DFT results

According to DD-PBE0 on HSE06 geometries, a substitutional palladium impurity at the silicon site in 4H-silicon carbide [P63mc, No. 186] (4H polytype, charge -1, spin 3/2, on the hexagonal site of Si, about C3v symmetry, nucleus: Si with 4 C at 1.87 to 1.89 Å, 6.18 Å from the atom with the most spin, mean of 3 alike) has a net spin within the atom's Voronoi cell of 0.004 electrons.
At the DFT-r2SCAN level, an O atom (bonded to 3 Ga; 3.15 Å from the defect) at interstitial H (charge -1; as a hydroxyl; nearest metals Ga at 2.4 Å, Ga at 2.4 Å, Ga at 2.9 Å, Ga at 3.3 Å and Ga at 3.4 Å) in Ga2O3 with an amorphous structure (remark: not checked against measurements; a learned potential made the glass; metals trap two of the electrons; includes a lasting rearrangement of the glass; without the cell's charged background, about 0.2 eV higher per unit of positive charge; with the core hole its sign may differ) shows an initial-state oxygen 1s core-electron binding energy minus its mean value in the film without defects of 0.78 eV and a ΔEB(O 1s, initial state) with respect to the same site in the defect-free cell of 0.19 eV.
At the DFT-HSE06 level, a vacancy of Zn in zinc-blende ZnS [F-43m] (net spin 1 μB at charge +1 and 0 μB at charge 0) (remark: from an extrapolated curve; such values missed their lab check) shows a reorganisation energy λ for q = +1, starting at the q = 0 equilibrium geometry of 0.29 eV and a Huang-Rhys parameter for charge state +1, from the relaxed geometry of charge state 0 of 17.
According to r²SCAN with semicore states, an O atom (bonded to 3 In and 1 Ga at 2.07 to 2.35 Å) in amorphous 3:2:1 indium-gallium-zinc oxide (defect-free, quenched sample 8) (remark: such values missed their lab check; a learned potential made the glass) has an electric quadrupole coupling constant C_Q of the O-17 nucleus of -1.78 MHz.
At the DFT-HSE06 level, W substituting for Si near the interface between Si4O5N2 and Si(001) (1.4 Å into the amorphous Si4O5N2 from interface 2, at a site bonded to 1 N + 3 O) (remark: one site in one model; this method missed its lab check) shows an a_iso (183W, atom with the most spin, q = +1) of 309.4 MHz.
At the r²SCAN+rVV10//rev-vdW-DF2 level, a SiH2Cl2 adsorbate on Si-terminated NiSi2(111) bearing 15.6 Ni atoms nm⁻² (1.15 nm² cell) (remark: the same calculation in rev-vdW-DF2 missed its lab check on clean surfaces; an adsorbed state may be short-lived; it may split as it lands; it binds differently on the clean surface) shows a coverage-induced change in adsorption energy from the clean surface (positive if weaker) of -1.84 eV.
According to DFT-HSE06, a substitutional mercury impurity at the silicon site in β-silicon nitride (charge -1, spin 1/2, about Cs symmetry, nucleus: Si with 4 N at 1.66 to 1.75 Å, 4.17 Å from the atom with the most spin, mean of 2 alike) has a net spin within the atom's Voronoi cell of 0.003 electrons and an atomic d spin population ρd (PAW sphere) of 0.002 electrons.
According to rev-vdW-DF2, an ordered monolayer of the thiol C12H26S (R-SH → RS* + H*, R = dodecyl, H* on a surface anion) on bare MgO(100) (4.55 molecules per nm², 2 per cell) (remark: this kind of calculation missed its lab check; such changes were mostly too negative; protons moved, so the layer isn't quite the equation's product) has a WF shift vs. uncoated substrate (flat-band vacuum-level step) of 0.51 eV.
At the PBEsol on HSE06 geometries level, a bismuth-vacancy complex (Bi_Si–V_Si) in diamond cubic silicon (charge 0, spin 1/2, about Cs symmetry, nucleus: Si with 4 Si at 2.36 Å, 3.84 Å from the atom with the most spin, mean of 2 alike) (remark: the ground state is unsure; may be spin-contaminated; the isotropic part lacks core polarization) shows a Fermi-contact hyperfine coupling a for silicon-29 of -16.5 MHz and an A_dip(²⁹Si) (A∥ = A_iso + 2A_dip) of -2.64 MHz.
At the DFT-r2SCAN level, a phosphorus–vacancy defect pair (P_Ge–V_Si) in zinc-blende Si0.5Ge0.5 (an ordered alloy, net spin 1 μB at charge 0 and 2 μB at charge -1) (remark: the spin is unsure; this method missed its lab check) shows a (0/−) acceptor level above the valence band of 0.28 eV and a (0/−) acceptor level below the conduction band of 0.49 eV.
According to PBE0-D3(BJ)//ωB97X-D3(BJ), the gas-phase dissociative ionization e⁻ + TeCl(SMe) → TeCl + SMe⁺ (rearranged) + 2 e⁻ (remark: not checked against measurements) has a thermochemical threshold Eth(0 K) of 10.25 eV.
At the r²SCAN+rVV10 level, the reaction BCl3(g) → BCl2* + Cl* (dissociative adsorption; BCl2 goes to the Ge rest atom and Cl to the Ge adatom) at an adatom and the nearest rest atom (bare Ge and bare Ge) on clean Ge(111)-2×2 with adatoms (1.66 nm² cell) (remark: not checked against measurements) shows an energy of adsorption before reaction, with negative values for bound states of -1.00 eV and a product energy referenced to the separated reactants of -0.97 eV.
According to TASK on r²SCAN geometries, Ia-3 In2O3 with 4.8×10²⁰ Mo atoms/cm³ occupying 1.56% of the In positions (periodic array of neutral dopants, site beside 6 O, at the undoped r2SCAN lattice, site symmetry -3, no spin-orbit coupling) (remark: not checked against measurements; another form is close in energy, and other methods may prefer it; dopant states pin the Fermi level, so the carrier count is an estimate) has an impurity potential seen by electrons 0.99 eV from EC at a crystal momentum transfer of 0.54 Å⁻¹ (rms matrix element × V_cell) of 74 eV Å³.
According to ωB97X-D3(BJ), gaseous WCl5(thf)⁺ (singlet, cation of: pentachloro(tetrahydrofuran)tungsten) has a ZPE correction of 3.488 eV.
At the r²SCAN+rVV10 level, one Sc atom on free-standing monolayer h-BN with a four-atom hole (one N and its three neighbours) whose 6 rim atoms each carry one H (remark: not checked against measurements; a trap on the path costs more to leave) shows a trans-sheet penetration energy barrier measured from the as-landed position of 0.75 eV.
According to r²SCAN+rVV10//rev-vdW-DF2, CH2C(CH2)N adsorbed on the Al/Cu-terminated (001) surface of η2-CuAl, indexed with b < c < a (remark: the same calculation in rev-vdW-DF2 missed its lab check) has a ΔE_form with CH4, NH3 and H2 gases as the energy reference of 2.57 eV.
At the DFT-HSE06 level, a near-interface arsenic vacancy in the HfO2/Ga-terminated GaAs(001) stack (7.6 Å into the GaAs from interface 1, the upper cation-terminated (001) face of GaAs against HfO2, at a site bonded to 4 Ga) (remark: one site in one model; a metastable level; the defect moves or rebonds away from this site; includes a wider rearrangement of the stack; this method missed its lab check) shows a trap energy ET − EV for the -2/-3 transition, with respect to the GaAs valence band of 0.89 eV, an EC − Et (-2/-3, GaAs) of 0.36 eV, a (-2/-3) charge transition level above the a-HfO2 VBM of 3.03 eV and a (-2/-3) charge transition level below the CBM of amorphous HfO2 of 2.52 eV.
According to RPBE-D3//r²SCAN+rVV10, AsH3 on hydroxylated m-HfO2 (-111) with 2.3 on-top OH, 2.3 bridging OH and 2.3 co-adsorbed H2O molecules per nm² (coverage 0.76 per nm², intact) (remark: not checked against measurements) has an adsorbate binding energy Eb (more negative = stronger binding) of -0.45 eV.
According to r²SCAN on HSE06 geometries, a magnesium–vacancy defect pair (Mg_B–V_N) in c-boron nitride (charge +1, spin 1/2, about C3v symmetry, nucleus: N with 4 B at 1.49 to 1.61 Å, 1.49 Å from the atom with the most spin, mean of 6 alike) (remark: in a test radical the isotropic part was over 25% off the all-electron value) has an isotropic ¹⁴N hfcc of 1.93 MHz and a dipolar hyperfine coupling T of ¹⁴N (A∥ = A_iso + 2T) of 1.36 MHz.
At the DFT-HSE06 level, Zr on Al's site in GaAl3P4 [P-43m] (an ordered alloy) (remark: less sure for a partly filled d or f shell; this method missed its lab check) shows a (+/0) donor level above the valence band of 1.60 eV and a (+/0) donor level below the conduction band of 0.70 eV.
According to RPBE//r²SCAN+rVV10, the reaction O-H* + WF6 → O-WF5* + HF (first ligand exchange) on α-quartz SiO2(0001) with 9.7 geminal silanols per nm² (1.44 nm² cell) (remark: not checked against measurements) has an energy change on reactant adsorption (adsorbed minus separated) of 0.20 eV, an E_rxn (non-interacting reactants to non-interacting products) of 0.90 eV, a reaction energy at the best site found, after byproduct desorption and relative to the separated reactants of 1.19 eV, an energy change on going from infinitely separated reactants to surface-bound products, before any desorb of 1.63 eV and a ΔE for desorption of the volatile product of -0.73 eV.
At the DFT-r2SCAN level, a substitutional indium impurity at the lanthanum site in cubic lanthana [Ia-3, No. 206] (on the 8a site with 6 O neighbours at a mean 2.45 Å) shows a no. of unpaired electrons for defect charge +2 of 0.0, a no. of unpaired electrons for defect charge +1 of 1, a no. of unpaired electrons for defect charge 0 of 0.0 and a no. of unpaired electrons for defect charge -2 of 0.0.
At the ωB97M-V//ωB97X-D3(BJ) level, the product complex of the gas-phase ligand exchange WOF4 + Al(C2H5)3 → WO(C2H5)F3 + Al(C2H5)2F (singlet) (remark: not checked against measurements) shows a ΔH(298 K) relative to separated reactants of -183.8 kJ/mol.
According to HSE06 + one-dimensional multiphonon theory, Si on As's site next to a vacancy of As in zinc-blende GaAs [F-43m] (net spin 0 μB at charge 0 and 1 μB at charge -1) (remark: one charge is never the lowest (negative U); such values missed their lab check badly, and real capture can be far faster) has a σn (direct multiphonon, 300 K, q = 0) of 5.7e-16 cm², a σn (direct multiphonon, 150 K, q = 0) of 3.5e-16 cm², a σn (direct multiphonon, 450 K, q = 0) of 5.8e-16 cm², an electron trapping coefficient at 300 K via direct multiphonon emission, trap charge state 0 prior to capture of 2.7e-08 cm³/s and a thermal activation energy of σn near 300 K, electron capture at q = 0 of 0.01 eV.
At the ωB97X-D3(BJ) level, the reactant complex of the gas-phase abstraction Sb(N(CH3)2)3 + NH2 → Sb(CH3NCH2)(N(CH3)2)2 + NH3 (doublet) shows a d(C–H) for the bond broken by the reaction of 1.10 Å, a carbon-hydrogen bond order from Mayer analysis for the bond that the reaction breaks of 0.96, a r(N–H) for the bond made in the reaction of 2.69 Å and a MBO of the N–H bond that forms in the reaction of 0.00.
According to RPBE on r²SCAN geometries, gallium diffusing by the vacancy mechanism in orthorhombic IrSi (iridium monosilicide) [Pnma, No. 62] (on Si's site, paired with a vacancy of Si, axes b < a < c) (remark: not checked against measurements; activation energies built on it missed their lab check) has an Em along [010] of 1.10 eV, an upper bound on the 3D migration barrier of 1.63 eV and a maximum saddle-point energy of the dopant-moving jumps, with the lowest dopant–vacancy pair as zero of 0.68 eV.
At the ωB97M-V/SMD//B3LYP-D4 level, the aqueous cleavage of the Si-H bond of SiH(OH)2-H by F⁻ (3 further explicit waters, etchant at 1 mol/L, an alternative to the lowest path found, associative path) (remark: this method missed its lab check) shows a Gibbs energy of activation at 25 °C taken as the largest increase from the reactants or any preceding minimum of 81.4 kJ/mol.
According to DFT-r2SCAN, an O vacancy near the interface of SiO2 on the polar faces of 4H-SiC (1.2 Å into the amorphous SiO2 from interface 2, the C face, (000-1), of 4H-SiC against SiO2, total charge 0, reaction: Si-Si + H2O → Si-OH + H-Si) (remark: one path at one site in one model; the top is that of the reactants' approach, before the bond breaks; the bond breaks after this top; not checked against measurements) has a barrier for the forward reaction of 0.06 eV and an ETS − EFS of 2.36 eV.
At the HSE06 on r²SCAN geometries level, a recoil event initiated on the sulfur sublattice of MoS2 (molybdenum disulphide) (2H polytype, bonded to 3 Mo, 150-atom cell at 0 K, at r2SCAN+rVV10's lattice, kicked along [0.7 0.3 -1 0.48], 31° from pointing at a bonded neighbour, on a line that passes 0.8 Å from the S atom 4.4 Å ahead, one trajectory after a recoil of 51.4 eV) (remark: not checked against measurements) shows a maximum potential energy along the trajectory relative to the perfect crystal of 39.50 eV.
According to r²SCAN + T-matrix and Boltzmann transport, a substitutional nickel atom in diamond (carbon) (charge +2, no free-carrier scattering) (remark: this method missed its lab check on dopants that give free carriers) has a κph (T = 300 K, n_def = 1 × 10¹⁷ cm⁻³) of 2320 W/m-K, a κ_lat(300 K) at a defect concentration of 1×10¹⁸ cm⁻³ of 2180 W/m-K, a κL at 300 K with 1 × 10¹⁹ defects/cm³ of 1580 W/m-K and a κL at 300 K with 1 × 10²⁰ defects/cm³ of 609 W/m-K.
At the harmonic transition-state theory on rev-vdW-DF2 level, the reaction Ir(EtCp)(chd)* → Ir(cyclo[CH2CHCHCHCHCH])(EtCp)* + H* on Ir(211) precovered with 7.7 NH per nm² (1.82 nm² cell, chd: 1,3-cyclohexadiene) (remark: this method missed its lab check on clean surfaces' barriers; an adsorbate's ring lies on the surface, and has nearly left its metal; may be too fast, as any rise to the separated fragments isn't counted) shows a log₁₀ of the forward rate constant kf (s⁻¹) at 200 °C of 5.2, a log₁₀ of the forward rate constant kf (s⁻¹) at 300 °C of 6.5 and a log₁₀ of the forward rate constant kf (s⁻¹) at 400 °C of 7.4.
At the collision-limit rate theory on ωB97M-V//ωB97X-D3(BJ) level, the gas-phase ligand exchange via proton transfer AlF3 + (CH3)3CNH2 → Al((CH3)3CNH)F2 + HF (remark: this method missed its lab check on rates; no saddle was found, and the real rate may be far lower; the pair may be trapped as a complex) shows a decadic logarithm of an upper limit on the reaction rate constant in cm³ per molecule per second at 100 °C in the high-pressure limit of -20.9, a decadic logarithm of an upper limit on the reaction rate constant in cm³ per molecule per second at 200 °C in the high-pressure limit of -18.7, a decadic logarithm of an upper limit on the reaction rate constant in cm³ per molecule per second at 300 °C in the high-pressure limit of -17.2 and a decadic logarithm of an upper limit on the reaction rate constant in cm³ per molecule per second at 400 °C in the high-pressure limit of -16.2.